Calculated properties

Within rVV10, a freestanding sheet of LiZnCl3 (C2/m) (layer count 1) is found to have a cleavage energy of 0.25 J/m².